First-principles data

A15 Mo3Pt, (210) surface | r2SCAN | work function Φ 4.51 eV
Mg3Bi4Sb2 (P-1), (001) surface | r²SCAN+rVV10 | work function Φ 3.96 eV
Nb2 O6 Ta1 (No. 136), (110) surface | r2SCAN | work function Φ 4.15 eV
Ga5 La2 Zn3 (No. 72), (021) surface | r2SCAN | work function Φ 4.00 eV
Hf4 N1 O1 (No. 10), (20-1) surface | r²SCAN+rVV10 | work function Φ 3.94 eV
As1 Te1 (No. 225), (311) surface | r²SCAN+rVV10 | work function Φ 4.42 eV
Co1 Mg1 Si2 (No. 63), (170) surface, no spin | r2SCAN | work function Φ 3.79 eV
Bi1 Sc6 Se3 (No. 11), (100) surface | r2SCAN | work function Φ 3.24 eV
Au3 Ga2 Rb1 (No. 62), (110) surface | r2SCAN | work function Φ 3.52 eV
Hf2 P1 Si1 Te2 (No. 115), (001) surface | r²SCAN+rVV10 | work function Φ 4.52 eV
Tc2 Ti1 W1 (No. 225), (110) surface | r2SCAN | work function Φ 4.68 eV
Ni1 Sc1 Zn1 (No. 63), (021) surface, no spin | r²SCAN+rVV10 | work function Φ 3.33 eV
Hf2NbIn (Cmcm), (221) surface | r²SCAN+rVV10 | work function Φ 4.36 eV
gamma-Ni, (100) surface | r2SCAN | work function Φ 4.96 eV [measured: work function = 5.22 eV (fcc, single crystal, (100) face, photoemission)]
Hf1 Pa1 Tc2 (No. 225), (311) surface | r²SCAN+rVV10 | work function Φ 3.32 eV
Hf1 Mg2 N6 Ta3 (No. 193), (11-20) surface | r2SCAN | work function Φ 3.38 eV
In3 Li8 (No. 166), (01-12) surface | r2SCAN | work function Φ 3.09 eV
Pd2 Si2 Y1 (No. 139), (101) surface | r2SCAN | work function Φ 3.44 eV
1T-CoTe2, (0001) surface, no spin | r²SCAN+rVV10 | work function Φ 5.11 eV
Ge1 Nb3 (No. 86), (130) surface | r²SCAN+rVV10 | work function Φ 4.00 eV
Al1 Mo1 Ru2 (No. 225), (111) surface | r2SCAN | work function Φ 4.50 eV
Au1 Hg1 K2 (No. 11), (10-1) surface | r2SCAN | work function Φ 1.67 eV
Au1 Cu2 (No. 63), (010) surface | r2SCAN | work function Φ 4.78 eV
Pt3 Ta1 (No. 194), (10-13) surface | r2SCAN | work function Φ 4.72 eV
Pt8Te (I4/mmm), (101) surface | r2SCAN | work function Φ 5.17 eV
B1 Ni5 Si1 (No. 125), (201) surface, no spin | r2SCAN | work function Φ 4.98 eV
Al2 Ge2 Sr1 (No. 164), (10-12) surface | r2SCAN | work function Φ 2.80 eV
C15 CaPd2 (Fd-3m), (311) surface | r2SCAN | work function Φ 3.54 eV
La1 Pd1 (No. 63), (111) surface | r2SCAN | work function Φ 2.91 eV
TmAuAl2 (Cmcm), (010) surface | r2SCAN | work function Φ 4.43 eV
Si3 Ti2 (No. 59), (112) surface | r2SCAN | work function Φ 4.48 eV
MoCr7 (R-3m), (01-15) surface | r2SCAN | work function Φ 3.95 eV